First-principles data

1. TiCoPtZn (F-43m), (110) surface, ending in TiCoPtZn over TiCoPtZn: r2SCAN meta-GGA magnetization integrated within the sphere around each topmost Co atom 1.67 Bohr magnetons
2. Mg(BF4)F (C2/c), (110) surface, ending in half a plane of F over B, half a plane of F and 2 F: r2SCAN meta-GGA theoretical surface bandgap Eg 8.37 eV
3. Al₂Ca₃P₄ (C2/c, monoclinic), lanthanum replacing calcium (LaCa), site 8f at 0.12 0.37 0.97, in the growth that favours it most: r2SCAN with HSE06 band edges (remark: further charges may be stable) formation energy E_f of the defect with charge +1 for a Fermi level at the top of the valence band -0.59 eV, formation energy E_f of the defect with charge -1 for a Fermi level at the top of the valence band 2.99 eV, formation energy E_f of the defect with charge -2 for a Fermi level at the top of the valence band 5.19 eV
4. filled beta-Mn-type Pd₂Mo₃N, neutral molybdenum vacancy defect (VMo), Mo-rich: r2SCAN meta-GGA E_form 2.42 eV